First-principles data

Crystal, Space group, Case, Method, Remark, Result
Cu(acac)2 adsorbed on Al-terminated θ-CuAl2(001), -, acac: acetylacetonate, detailed balance with unit sticking on RPBE//rev-vdW-DF2, the same calculation in rev-vdW-DF2 missed its lab check on binding energies; a bond is so stretched that an adsorbate may be little more than its pieces, log₁₀ of the desorption rate coefficient in s⁻¹ at 200 °C -2.4; log₁₀ of the desorption rate coefficient in s⁻¹ at 300 °C 1.5; log₁₀ of the desorption rate coefficient in s⁻¹ at 400 °C 4.1
an isolated pair of neutral B and P atoms, -, "lowest electronic state found, head-on collision, by centre-of-mass energy", scalar-relativistic ωB97M-V, not checked against measurements, minimum internuclear distance at a collision energy of 1 eV 1.308 angstrom; minimum internuclear distance at a collision energy of 3 eV 1.250 angstrom; minimum internuclear distance at a collision energy of 10 eV 1.122 angstrom; minimum internuclear distance at a collision energy of 30 eV 0.930 angstrom; minimum internuclear distance at a collision energy of 100 eV 0.656 angstrom; minimum internuclear distance at a collision energy of 300 eV 0.4523 angstrom
β-Ga2O3, C2/m, "Li on Ga's site, on the Ga site with 6 O neighbours at a mean 2.00 Å, net spin 1 μB at charge -1 and 0 μB at charge -2, in a metastable form at charge -1", DD-r2SCAN, "the carrier changes its orbital on the way; the host also self-traps holes; such barriers missed their lab check, and real ones can be far lower", "Eb (Marcus), hole capture, q = -2 0.16 eV"
palladium monosilicide, "Pnma, #62", 0.2 at.% Pd-rich, PBEsol + dilute-defect thermodynamics, the same calculation in r2SCAN missed its lab check on diffusion in compounds; a lower path may exist, "Q_eff (E_f + Em) for diffusion via Pd vacancies, ∥ a, 300 °C 4.14 eV; effective activation energy for diffusion along a via the Pd antisite-vacancy pair at 300 °C (formation + migration) 1.56 eV; effective activation energy for diffusion along a via the Si antisite-vacancy pair at 300 °C (formation + migration) 7.09 eV; effective activation energy for divacancy-mediated diffusion along the a axis at 300 °C (formation + migration) 2.62 eV; Ea,eff(Si_i, ∥a, 300 °C), formation plus migration 4.49 eV"
vanadium aluminum carbide, "P6_3/mmc, #194", "H_{i}, a further low-energy site, H surrounded by 1 Al and 3 V, offset 1.53 Å from the closest undisplaced Al position", RPBE on rescaled r2SCAN geometries, not checked against measurements, "relative energy (above r2SCAN's most stable site, which has H next to 3 V and 3 Al and 1 C; without zero-point energy) 0.06 eV"
gaseous RuH2(PF3)4⁻, -, "doublet, anion of: dihydridotetrakis(trifluorophosphine)ruthenium", ωB97X-D3(BJ), -, minimum bond angle θ(P–Ru–P) 93 °; θ_max(P–Ru–P) 158 °
alpha-quartz silica, "P3_221, #154", "v_{O}-S_{O} associate, spin state with total moment 1 μB for defect charge +1 and 0 μB for defect charge 0, metastable form of the defect at charge +1", DFT-HSE06, one charge is never the lowest (negative U), mass-weighted atomic displacement between the relaxed +1 and 0 charge states 1.90 amu^½ Å; maximum atomic displacement between charge states +1 and 0 0.13 angstrom
interstitial N at the coincidence interface of B20 CoSi(001) with bcc Ta(110), -, "one solute atom per 1.15 nm², matched at 6:15 surface cells, rotated by 1°, Ta strained by 2.7% and -3.2%", DFT-PBEsol, "the same calculation in r2SCAN missed its lab check; an idealized interface, with no sites tried inside the Ta; the interface was relaxed in a higher electronic state; the conductor would break within itself first", "ΔW_sep per solute atom (Rice-Wang), solute on the Ta fracture surface, negative for embrittlement -0.84 eV"